First-principles data

Ga3AlIn6P10 (No. 5) by r²SCAN -> formation energy per atom -0.43 eV/atom
BiAuSr2O6 (No. 12), neutral Bi interstitial (Bi_i), 50-atom supercell by HSE06 -> maximum atomic displacement in the host lattice 1.767 Å